Calculations on chalcopyrite BeSnAs2 (I-42d) with r²SCANh yield a theoretical minimum direct band gap of 1.66 eV, a theoretical band gap including spin-orbit coupling of 1.33 eV, a mass per unit volume of 5.21 g/cc and a decomposition energy (negative if stable) of -75 meV atom⁻¹.

Calculations on phosphorus trioxide (P21/m) with DFT-HSE06 yield a theoretical minimum direct band gap of 4.88 eV.

Calculations on As16S17 (P1) with DFT-HSE06 yield a theoretical minimum direct band gap of 2.32 eV.

With DFT-HSE06, we obtain for Cd2Ga2O5 (R3m) a theoretical minimum direct band gap of 1.42 eV.